Computed values

formula; symmetry; system; experimental value; functional; calculated band-gap energy [eV]
monoclinic TaMoN₂; C2/m, No. 12; uniaxial [010] strain of -0.8%; -; PBEsol; 0.0
hexagonal LaY; P6̄m2, No. 187; (0001)-plane biaxial strain: +2.4%; unstrained LaY (phase not stated): band gap 0 eV (a metal, no gap); PBE; 0.0
shandite Ni₃Pb₂S₂; -; (0001)-plane biaxial strain: -2%; -; B3LYP; 0.0
zinc-blende ZnTe; -; under an applied pressure of 4 GPa; ZnTe (F-43m) at ambient pressure: band gap 2.26 eV (298 K); RPBE; 1.4
tetragonal SnSiC₂; P4̄m2, No. 115; (001) biaxial strain, ε_∥ = +2.4%, ε_⊥ = 0; -; PBE0; 2.9
tetragonal Ca₅OSe₄; I4/mmm, No. 139; -; -; r2SCAN; 2.1
orthorhombic SiC₃; Imm2, No. 44; uniaxial [100] strain of +3%, laterally clamped; -; PBEsol; 0.7
rhombohedral In₆WO₁₂; R3̄, No. 148; -; -; HSE06@PBE; 3.6
monoclinic Ge₈SSe₇; Pm, No. 6; (001)-plane biaxial strain: -1.5%; -; rev-vdW-DF2; 0.4
Mg3H4O5; P-3m1; -2% uniaxial strain along [1-100]; -; PBEsol+D3; 4.2
hexagonal ScMg₂Se₃F; P6̄m2, No. 187; -; -; PBEsol; 1.5
hexagonal MoSeTe; P6₃mc, No. 186; (0001)-plane biaxial strain: +1.5%; -; GW (G0W0 from PBE); 0.9
2H-SiC; -; under an applied pressure of 10 GPa; SiC (2H, P63mc) at ambient pressure: band gap 3.3 eV; PBEsol; 2.0
tetragonal ZrO₂; P4₂/nmc, No. 137; (110)-plane biaxial strain: +1.5%; unstrained ZrO2 (tetragonal, P42/nmc): band gap 5.8 eV; PBEsol; 4.0
monoclinic TaW₃Mo₂; Cm, No. 8; uniaxial [010] strain of -3%; -; rSCAN; 0.0
Ge2Y2O5; P-3m1; -; -; PBE; 0.6